B2 PdCu (space group Pm-3m), neutral Cu vacancy, 32-atom cell, Cu-rich by r²SCAN → formation energy 1.4 eV
NbW3S2Se6 (space group P3m1, no. 156), neutral V_Se defect (site 5 of 6), 36-atom supercell, referenced to the pure elements by r2SCAN+D3(BJ) → formation energy 3.5 eV
Li6O2ClBr (space group P4/mmm), neutral Li vacancy (10-fold site), 30-atom cell, from the pure elements by AM05 → formation energy 3.8 eV
CoNi3Si8 (space group Cmmm, no. 65), neutral V_Si defect (next to 2 Co, 2 Ni and 6 Si), 24-atom supercell, referenced to the pure elements by r²SCAN (remark: doubtful: it includes the strain energy of another functional's geometry) → formation energy 1.8 eV